{"formula": "Mg4AsCl5", "sg": "Cmmm", "xc": "DFT-HSE06", "calculated minimum direct energy gap [eV]": 3.39}
{"formula": "PaPt3Ge", "sg": "I4mm", "xc": "DFT-r2SCAN", "volume per atom [Å3/atom]": 18}
{"formula": "LaRhAs", "sg": "P4/nmm", "xc": "r²SCAN+rVV10", "crystal density [g/cm3]": 8.19, "E_hull (compound itself excluded from the hull) [meV atom⁻¹]": 198, "E_coh per atom [eV/atom]": 5.45, "DOS at EF [per eV per atom]": 0.40}
{"formula": "GaAs, doped with 10^17.23 cm⁻³ Be, grown at 650 °C with anion share 0.57 and 10^−1 bar of hydrogen, annealed at 550 °C", "xc": "VASP (PBEsol)", "log₁₀(p/cm⁻³)": 17.21, "common logarithm of the solubility per cubic centimeter": 20.61, "supersaturation Δμ [eV]": -1.11}
{"formula": "Nb2HSe4", "sg": "P-6m2", "xc": "DFT-r2SCAN", "net spin moment [μ_B/atom]": 0.1}
{"formula": "Ba3Al2Si2", "sg": "Immm", "xc": "DFT-PBEsol", "heat of formation [eV/atom]": -0.4}
{"formula": "Ho2RuPt", "sg": "Fm-3m", "xc": "DFT-r2SCAN", "volume per atom [Å3/atom]": 20}
{"formula": "Ba2OsH6", "sg": "Fm-3m", "xc": "DFT-HSE06", "calculated minimum direct energy gap [eV]": 3.38}